reaction in which Al(CH3) inserts into the bond between H3Si and OH by OrbMol (a learned potential, on PBE0 structures) -> binding energy Eb of the complex 28.61 kJ mol⁻¹, barrier to insertion 25.27 kJ mol⁻¹, ΔrE -160.50 kJ mol⁻¹
a Σ19(116) grain boundary in Cu with O in hole 2 and C in hole 3 and S for its roomy atom by DFT (r2SCAN) -> segregation energy per defect -0.478 eV, GB energy 0.221 J/m^2, volume expansion per unit boundary area 0.975 Å, RA product 0.8214 fΩ m²
Mo Σ17(410) GB (configuration 2) with interstitial O in position 1 by PET-MAD (a learned potential) -> segregation energy per defect -2.23 eV, GB energy 1.20 J/m^2, volume expansion per unit boundary area 0.310 Å
B hopping along C(for Si⁰)-Si³⁺-O at a Si(110)/SiO2 interface, model A (entry 34: Si-Si 2.42 Å, Si-O-Si 143°) at -1.2% strain with charge +1 by PET-MAD (a learned potential) -> energy difference for the hop (final minus initial) 1.81 eV, activation energy for migration 2.79 eV